Computed values

Crystal & Symmetry & Functional & Result \\
\hline
VMn & Pm-3m & r²SCAN & magnetisation μ$_{0M}$ 0.095 T; P(E$_F$) -6 % \\
monoclinic Sc$_4$Ag & C2/m, #12 & r²SCAN & magnetisation μ$_{0M}$ 0.041 T; P(E$_F$) -6 % \\
orthorhombic MgCrF$_5$ & P2$_1$2$_1$2$_1$, #19 & r2SCAN+U & magnetisation μ$_{0M}$ 0.44 T \\
cubic HfMnCu$_4$ & F-43m, #216 & r²SCAN & magnetisation μ$_{0M}$ 0.57 T; P(E$_F$) -12 % \\
orthorhombic Ba$_2$MnSbSe$_5$ & Cmc2$_1$, #36 & r2SCAN+rVV10 & magnetisation μ$_{0M}$ 0.18 T; P(E$_F$) 95 % \\
trigonal Ti$_3$SeCl$_7$ & P3, #143 & r2SCAN+U+rVV10 & magnetisation μ$_{0M}$ 0.13 T \\
triclinic PbMnNpO$_5$ & P-1, #2 & r2SCAN+U & magnetisation μ$_{0M}$ 0.56 T \\
monoclinic Ag$_3$TcI$_2$Cl$_6$ & C2/m, #12 & r2SCAN+rVV10 & magnetisation μ$_{0M}$ 0.077 T; P(E$_F$) 88 % \\
Ra2Pu2O7 & Imma & r2SCAN+U & magnetisation μ$_{0M}$ 0.36 T \\
RbMn(PO4)2 & P-1 & r2SCAN+U & magnetisation μ$_{0M}$ 0.14 T \\
Ni5PdTe8 & F-43m & r²SCAN & magnetisation μ$_{0M}$ 0.033 T; P(E$_F$) 7 % \\
monoclinic Pb$_2$Cu$_2$Cl$_7$ & C2/m, #12 & r2SCAN+rVV10 & magnetisation μ$_{0M}$ 0.039 T \\
monoclinic CsSrMnCl$_6$ & C2, #5 & r2SCAN+U+rVV10 & magnetisation μ$_{0M}$ 0.15 T \\
EuAl2Br8 & P2/c & r2SCAN+rVV10 & magnetisation μ$_{0M}$ 0.23 T \\
triclinic Mn$_5$Cr(PO$_4$)$_6$ & P1, #1 & r2SCAN+U & magnetisation μ$_{0M}$ 0.027 T \\
orthorhombic NaPaNpSe$_4$ & Imma, #74 & r2SCAN+rVV10 & magnetisation μ$_{0M}$ 0.26 T \\